intermetallic Hf5Ga3 in P6_3/mcm
functional: r2SCAN
ρ_calc: 11.78 g/cc
signed distance to the hull of all other phases (positive above): -14 meV atom⁻¹
cohesive energy (E_coh): 5.60 eV atom⁻¹
Fermi-level density of states: 0.68 per eV per atom

gehlenite C2AS
functional: r2SCAN
ρ_calc: 3.07 g/cc
signed distance to the hull of all other phases (positive above): 23 meV atom⁻¹
cohesive energy (E_coh): 6.29 eV atom⁻¹
lab value: density = 3.0387 g/cm³ (melilite, 298 K, X-ray density)

Sr3Zn in P4/mmm, no spin
functional: r²SCAN+rVV10
ρ_calc: 3.32 g/cc
cohesive energy (E_coh): 1.96 eV atom⁻¹
Fermi-level density of states: 0.804 per eV per atom

ZnAlON in Pmn21
functional: r2SCAN
ρ_calc: 4.62 g/cc
signed distance to the hull of all other phases (positive above): -6 meV atom⁻¹
cohesive energy (E_coh): 4.86 eV atom⁻¹

Cu2GeSeS2 in Imm2
functional: r2SCAN
ρ_calc: 4.90 g/cc
signed distance to the hull of all other phases (positive above): 2 meV atom⁻¹
cohesive energy (E_coh): 3.73 eV atom⁻¹

holmium copper tungsten oxide (HoCuW2O8) in P2/c
functional: r2SCAN
ρ_calc: 8.29 g/cc
signed distance to the hull of all other phases (positive above): 14 meV atom⁻¹

TaNbW2 in Immm
functional: r2SCAN
ρ_calc: 15.91 g/cc
signed distance to the hull of all other phases (positive above): 39 meV atom⁻¹
cohesive energy (E_coh): 7.62 eV atom⁻¹
Fermi-level density of states: 0.74 per eV per atom

intermetallic Zr2Ag3 in P4/nmm
functional: r²SCAN+rVV10
ρ_calc: 8.81 g/cc
signed distance to the hull of all other phases (positive above): 13 meV atom⁻¹
cohesive energy (E_coh): 4.38 eV atom⁻¹
Fermi-level density of states: 0.31 per eV per atom

gallium aluminum oxide (Ga4Al2O9) in C2/m
functional: r2SCAN
ρ_calc: 5.25 g/cc
signed distance to the hull of all other phases (positive above): 3 meV atom⁻¹
cohesive energy (E_coh): 5.43 eV atom⁻¹

cubic molybdenum monocarbide
functional: r2SCAN
ρ_calc: 8.65 g/cc
cohesive energy (E_coh): 6.46 eV atom⁻¹
Fermi-level density of states: 0.582 per eV per atom
lab value: density = 9.15 g/cm³ (fcc)

Zr2CuSb3 in P-4m2
functional: PBEsol
ρ_calc: 7.90 g/cc
signed distance to the hull of all other phases (positive above): 69 meV atom⁻¹
Fermi-level density of states: 0.60 per eV per atom

CoMoSeO6 in P2_12_12
functional: r²SCAN+U+rVV10
ρ_calc: 4.99 g/cc
signed distance to the hull of all other phases (positive above): 45 meV atom⁻¹

intermetallic BaIr in R-3m
functional: r²SCAN+rVV10
ρ_calc: 7.70 g/cc
signed distance to the hull of all other phases (positive above): 37 meV atom⁻¹
cohesive energy (E_coh): 5.16 eV atom⁻¹
Fermi-level density of states: 0.67 per eV per atom

nickel osmium antimonide (NiOsSb4) in P2_1
functional: r2SCAN
ρ_calc: 9.40 g/cc
signed distance to the hull of all other phases (positive above): 43 meV atom⁻¹
cohesive energy (E_coh): 3.92 eV atom⁻¹
Fermi-level density of states: 0.04 per eV per atom

6H-perovskite Ba3MgSb2O9
functional: r²SCAN+rVV10
ρ_calc: 6.45 g/cc
signed distance to the hull of all other phases (positive above): -84 meV atom⁻¹
cohesive energy (E_coh): 5.26 eV atom⁻¹

Tl5Cu14Se10 in C2/m
functional: r²SCAN+rVV10
ρ_calc: 7.94 g/cc
signed distance to the hull of all other phases (positive above): 19 meV atom⁻¹
cohesive energy (E_coh): 3.58 eV atom⁻¹
Fermi-level density of states: 0.26 per eV per atom

intermetallic Th2Al in I4/mcm
functional: r²SCAN+rVV10
ρ_calc: 9.76 g/cc
signed distance to the hull of all other phases (positive above): -2 meV atom⁻¹
cohesive energy (E_coh): 5.73 eV atom⁻¹
Fermi-level density of states: 0.95 per eV per atom
lab value: density = 9.67 g/cm³ (given as specific gravity)

calcium vanadium oxide (Ca3V4O13) in C2/c
functional: r2SCAN
ρ_calc: 2.95 g/cc
signed distance to the hull of all other phases (positive above): 38 meV atom⁻¹
cohesive energy (E_coh): 5.98 eV atom⁻¹

double perovskite Ba2YSbO6 in Fm-3m
functional: r2SCAN
ρ_calc: 6.44 g/cc
signed distance to the hull of all other phases (positive above): -110 meV atom⁻¹
cohesive energy (E_coh): 5.73 eV atom⁻¹

Gd2Sn2O7 in Fd-3m
functional: r2SCAN
ρ_calc: 7.67 g/cc
signed distance to the hull of all other phases (positive above): -91 meV atom⁻¹
cohesive energy (E_coh): 5.93 eV atom⁻¹

W5Si3-type Cr5Si3, treated as non-magnetic
functional: r2SCAN
ρ_calc: 6.21 g/cc
cohesive energy (E_coh): 4.06 eV atom⁻¹
Fermi-level density of states: 0.825 per eV per atom
lab value: Cr5Si3 (T1, tetragonal, I4/mcm): density = 5.82 g/cm³ (calculated from X-ray lattice constants)

intermetallic GdMg2Sn in P4/mmm
functional: r2SCAN
ρ_calc: 5.55 g/cc
signed distance to the hull of all other phases (positive above): 41 meV atom⁻¹
cohesive energy (E_coh): 3.12 eV atom⁻¹
Fermi-level density of states: 0.37 per eV per atom

manganese niobium sulfide (Mn2NbS6) in C2/m
functional: r²SCAN+rVV10
ρ_calc: 3.86 g/cc
signed distance to the hull of all other phases (positive above): 58 meV atom⁻¹
cohesive energy (E_coh): 4.47 eV atom⁻¹
Fermi-level density of states: 0.30 per eV per atom

tungsten molybdenum nickel boride (WMo2NiB3) in Cmcm
functional: r2SCAN
ρ_calc: 10.80 g/cc
signed distance to the hull of all other phases (positive above): 1 meV atom⁻¹
cohesive energy (E_coh): 6.54 eV atom⁻¹
Fermi-level density of states: 0.33 per eV per atom